DFT results

r²SCAN gives Bi2MgO4 in C2/m a Mg quadrupolar coupling constant CQ (absolute value) of 10.2 MHz and a frequency of the uppermost Mg NQR line of 2.81 MHz.
r²SCAN gives Y2ScPt4Ga3 in P-4m2, no. 115 a Re(ε) at 633 nm of -1.4 and an imaginary relative permittivity (2nk) at 633 nm of 14.